Simulation summary

## BaLaAuTe3 (space group Cmcm), neutral La-on-Au antisite, 36-atom cell
r²SCAN+D3(BJ)-ATM results
remark: doubtful: the moment doesn't fit the electron count, so bands are partly filled on this k-mesh
net magnetic moment of the simulation cell (spin only): 1.5 μB
highest spin moment of any atom: 0.384 μB

## Br4 In1 O1 Ta1 (space group C2), two-dimensional (2D) nanosheet, 1 layer thick
TASK results
conduction band minimum below the vacuum level: 4.8 eV

## L12 TaRh3 (space group Pm-3m), substitutional Ag impurity at the Ta site, substituted fraction x = 1/8
r²SCAN+SOC results
near-Fermi-level density of states (DOS, window half-width ≈ 0.4 eV): 0.697 states/eV per atom

## (11-20)-oriented Fe3 Sb2 Ti2 surface (space group R3m), 4.2 Å thick film
r²SCAN+rVV10 results
conduction band minimum below the vacuum level: 4.0 eV

## NbWGe4 (space group C2/m), (100) surface, 12.5 Å film
optB86b-vdW results
work function: 4.4 eV

## BaMgAuAg (space group R3m), neutral Mg vacancy, 32-atom cell
DFT (r2SCAN) results
average outward breathing displacement of the defect's nearest neighbours: -0.041 angstrom
maximum displacement of a host atom from its unrelaxed position: 0.138 angstrom

## Mo3 N6 Ti1 Zr2 (space group P312), neutral vacancy on the N sublattice, 36-atom simulation cell
HISS results
remark: doubtful: the cells may differ in a second way, such as a distortion that only some of them made, so their differences needn't come from the stated change
near-Fermi-level density of states (DOS, window half-width ≈ 0.4 eV): 0.192 states/eV per atom

## Cs2 O13 V5 (space group I4mm)
r²SCAN+D3(BJ) results
remark: doubtful
calculated width of the largest electronic gap close to E_F: 1.978 eV

## Ag2 Co2 O6 Te1 (space group C2/m)
EV93 results
onset energy of strong light absorption (abs. coeff. 10/μm): 3.248 eV
reflectance (589 nm): 15.96 %
589 nm refractive index: 2.309
k at 589 nm: 0.201
193 nm refractive index: 1.659
k at 193 nm: 1.228

## GaS2 (space group P-1), sheet, 2 layers
r²SCAN+D3(BJ) results
cleaving energy: 0.3 J/m^2

## VB (vanadium monoboride) (space group Pnma), (001) surface, 6.4 Å thick film
hybrid DFT (HSE06) results
remark: doubtful: it includes the strain energy of another functional's geometry
surface energy σ: 4.4 J/m^2

## Ag5 O4 P1 Se1 (space group P4/nmm), substitutional Si impurity at the P site, substituted fraction x = 1/4
PET-OMAD-S (machine-learned potential) results
substitution energy E_sub: -0.2 eV

## Ag1 Al1 (space group I4mm), neutral vacancy on the Ag sublattice (site 2 of 4), 24-atom simulation cell
DFT (r2SCAN) results
near-Fermi-level density of states (DOS, window half-width ≈ 0.4 eV): 0.349 states/eV per atom

## (100)-oriented K2 Pd1 S2 surface (space group Immm), 9.0 Å thick film
DFT-LDA results
calculated VBM–CBM gap: 0.0 eV

## TiHf2NbO8 (space group Cmm2), neutral Nb-on-Hf antisite (site 1 of 2), 24-atom cell, from the pure elements
OFR2 results
remark: doubtful: it includes the strain energy of another functional's geometry
defect formation energy: 2.8 eV

## Ga4PAs2Sb (space group I-4)
mTASK results
CBM effective mass: 0.08 m0

## FeCoHfSi2 (space group I-4m2)
DFT (r2SCAN) results
calculated VBM–CBM gap: 0.0 eV

## O3 Pd1 Te1 (space group P21/m)
PBEsol+DMFT results
largest screened d-shell local moment in the paramagnetic phase: 0.000 μB
highest instantaneous on-site magnetic moment of the d electrons: 0.800 μB

## ordered Ga0.5Al0.5Sb (space group I-42d), substitutional As impurity at the Sb site, substituted fraction x = 1/16
r²SCAN+rVV10 results
calculated width of the largest electronic gap close to E_F: 0.942 eV
calculated highest occupied to lowest unoccupied eigenvalue gap: 0.942 eV

## Hf2Mo3Si4 (space group P21/c), (100) surface, 12.5 Å film
DFT (PBEsol) results
near-Fermi-level density of states (DOS, window half-width ≈ 0.2 eV): 0.621 states/eV per atom

## (10-10)-oriented Cu2 Ni1 Sr1 surface (space group R-3m), 7.1 Å thick film
SCAN+rVV10 results
near-Fermi-level density of states (DOS, window half-width ≈ 0.2 eV): 0.530 states/eV per atom

## AgCu8Se6 (space group R-3), I substituting for Se, 1 in 12
DFT (r2SCAN) results
remark: doubtful: the cells may differ in a second way, such as a distortion that only some of them made, so their differences needn't come from the stated change
cell parameter a: 6.838 angstrom
lattice parameter c: 21.16 angstrom
average nearest-neighbor distance at the 6-coordinate dopant site: 2.955 angstrom
lattice volume change on a per-atom basis: 3.796 %

## Hf5Ir3 (space group P63/mcm), Ti substituting for Hf (8-fold site), 1 in 20
hybrid DFT (HSE06) results
near-Fermi-level density of states (DOS, window half-width ≈ 0.4 eV): 0.705 states/eV per atom

## WMo2Ru3 (space group P-6m2)
hybrid DFT (HSE06) results
remark: doubtful: it includes the strain energy of another functional's geometry
heat of formation: 0.1 eV atom⁻¹